When a recoiling As atom in InGaAs2 (CuAu-ordered zinc blende structure, bonded to 2 Ga and 2 In, 144-atom cell at 0 K, kicked about 3° off [1-1-1], 66° from pointing at a bonded neighbour, on a line that passes 2.3 Å from the As atom 3.7 Å ahead) is calculated with r2SCAN molecular dynamics (remark: not checked against measurements), the TDE for any surviving defect is 10.4 eV and the displacement threshold energy E<sub>d</sub> for creating a Frenkel pair of any atom is 10.4 eV. We ran r2SCAN molecular dynamics on a recoiling S atom in WS2 (2H polytype, bonded to 3 W, 150-atom cell at 0 K, at r2SCAN+rVV10's lattice, kicked along [-0.18 -0.82 1 0.12], 50° from pointing at a bonded neighbour, on a line that passes 0.8 Å from the W atom 3.9 Å ahead) (remark: not checked against measurements) and found that its TDE for any surviving defect is 11.4 eV. We ran r2SCAN molecular dynamics on a recoiling N atom in BN in F-43m (bonded to 4 B, 184-atom cell at 0 K, kicked about 3° off [111], 68° from pointing at a bonded neighbour, on a line that passes 0.2 Å from the B atom 4.7 Å ahead) (remark: not checked against measurements) and found that its TDE for any surviving defect is 31.1 eV and its displacement threshold energy E<sub>d</sub> for creating a Frenkel pair of any atom is 31.1 eV. We ran r2SCAN molecular dynamics on a recoiling P atom in GaP in F-43m (bonded to 4 Ga, 144-atom cell at 0 K, kicked about 3° off [100], 52° from pointing at a bonded neighbour, on a line that passes 1.8 Å from the Ga atom 4.2 Å ahead) (remark: not checked against measurements) and found that its TDE for any surviving defect is 12.5 eV and its displacement threshold energy E<sub>d</sub> for creating a Frenkel pair of any atom is 12.5 eV.